1. amorphous form of InGaZnO<sub>4</sub>, Zn atom (with a share of the trapped electrons; neighbours O at 1.97, 1.98 and 2.09 Å; nearest metal In at 2.58 Å; 1.84 Å from the defect) at an O vacancy (charge 0; the missing O was bonded to 2 In and 2 Zn; nearest metals In at 1.7 Å, Zn at 1.8 Å, In at 2.4 Å, Ga at 3.0 Å and Zn at 3.5 Å): HSE06 ΔSCF on r2SCAN geometries (remark: not checked against measurements; a learned potential made the glass; includes a lasting rearrangement of the glass) Zn 2p core-level shift (CLS) from the mean Zn binding energy in the pristine film -0.46 eV